Calculations on a Zn atom (with a share of the trapped electrons; neighbours O at 1.98, 1.98 and 2.18 Å; nearest metal In at 2.58 Å; 1.77 Å from the defect) at an O vacancy (charge 0; the missing O was bonded to 3 In and 1 Zn; nearest metals Zn at 1.8 Å, In at 1.8 Å, In at 2.5 Å, In at 2.7 Å and Zn at 3.8 Å) in amorphous In-Zn-O with In:Zn = 2:1 with r2SCAN (remark: a learned potential made the glass) yield a gain of s electrons in the atom's sphere (relative to the same atom without the defect) of 0.05.
Calculations on a Zn atom (with a share of the trapped electrons; neighbours O at 1.90, 1.93, 1.96 and 2.20 Å; nearest metal Zn at 2.92 Å; 2.23 Å from the defect) at an O vacancy (charge 0; the missing O was bonded to 2 In and 2 Zn; nearest metals Zn at 2.1 Å, Zn at 2.2 Å, In at 2.3 Å, In at 2.6 Å and Zn at 3.3 Å) in amorphous In-Zn oxide (In:Zn = 1:2) with r2SCAN (remark: a learned potential made the glass) yield a gain of s electrons in the atom's sphere (relative to the same atom without the defect) of 0.04.
With r2SCAN, we obtain for a Zn atom (with a share of the trapped electrons; neighbours O at 2.07, 2.18, 2.26 and 2.38 Å; nearest metal In at 2.68 Å; 5.28 Å from the defect) at interstitial H (charge -1; as a hydroxyl; nearest metals In at 2.3 Å, Zn at 2.3 Å, Zn at 2.6 Å, In at 2.7 Å and In at 2.8 Å) in amorphous 3:1:1 indium-gallium-zinc oxide (remark: a learned potential made the glass; it may ionize in a larger cell; metals trap two of the electrons, and in HSE06 such forms are almost never as stable as charge +1) a gain of s electrons in the atom's sphere (relative to the same atom without the defect) of 0.08.
With r2SCAN, we obtain for an In atom (with a share of the trapped electrons; neighbours O at 2.07, 2.19, 2.24 and 2.32 Å; nearest metal Ga at 2.61 Å; 3.93 Å from the defect) at interstitial H (charge -1; as a hydroxyl; nearest metals Ga at 2.3 Å, Ga at 2.4 Å, Ga at 2.6 Å, Ga at 2.7 Å and Ga at 2.8 Å) in amorphous In-Ga-Zn oxide (In:Ga:Zn = 1:4:1) (remark: a learned potential made the glass; metals trap two of the electrons, and in HSE06 such forms are almost never as stable as charge +1; includes a lasting rearrangement of the glass) a gain of s electrons in the atom's sphere (relative to the same atom without the defect) of 0.08.
With r2SCAN, we obtain for a Ga atom (with a share of the trapped electrons; neighbours O at 1.93, 1.94, 2.02 and 2.04 Å; nearest metal In at 2.80 Å; 3.29 Å from the defect) at interstitial H (charge -1; as a hydroxyl; nearest metals Ga at 2.5 Å, In at 2.7 Å, In at 2.8 Å, In at 3.0 Å and In at 3.1 Å) in amorphous In-Ga oxide (In:Ga = 2:1) (remark: a learned potential made the glass; it may ionize in a larger cell; metals trap two of the electrons, and in HSE06 such forms are almost never as stable as charge +1; includes a lasting rearrangement of the glass) a gain of s electrons in the atom's sphere (relative to the same atom without the defect) of 0.07.
With r2SCAN, we obtain for an In atom (with a share of the trapped electrons; neighbours O at 2.08, 2.16, 2.18 and 2.40 Å; nearest metal Ga at 2.95 Å; 1.98 Å from the defect) at an O vacancy (charge 0; the missing O was bonded to 2 In and 1 Ga; nearest metals Ga at 1.6 Å, In at 2.0 Å, In at 2.3 Å, In at 3.6 Å and In at 3.7 Å) in amorphous In-Ga-O with In:Ga = 1:1 (remark: a learned potential made the glass) a gain of s electrons in the atom's sphere (relative to the same atom without the defect) of 0.07.
With r2SCAN, we obtain for a Zn atom (with a share of the trapped electrons; neighbours O at 1.92, 1.97 and 2.11 Å; nearest metal Zn at 2.38 Å; 1.75 Å from the defect) at an O vacancy (charge 0; the missing O was bonded to 4 Zn; nearest metals Zn at 1.6 Å, Zn at 1.7 Å, Zn at 1.9 Å, Zn at 2.4 Å and Zn at 3.1 Å) in amorphous Ga-Zn-O with Ga:Zn = 1:5 (remark: a learned potential made the glass) a gain of s electrons in the atom's sphere (relative to the same atom without the defect) of 0.08.
With r2SCAN, we obtain for a Ga atom (with a share of the trapped electrons; neighbours O at 1.89, 1.92 and 2.00 Å; nearest metal Zn at 2.60 Å; 1.37 Å from the defect) at an O vacancy holding one H (charge -1; as H on metal; the missing O was bonded to 2 Ga and 1 Zn; nearest metals Ga at 1.4 Å, Zn at 1.9 Å, Ga at 2.3 Å, Ga at 3.0 Å and Zn at 3.4 Å) in glassy InGaZnO<sub>4</sub> (remark: a learned potential made the glass; it may ionize in a larger cell; metals trap two of the electrons, and in HSE06 such forms are almost never as stable as charge +1) a gain of s electrons in the atom's sphere (relative to the same atom without the defect) of 0.14.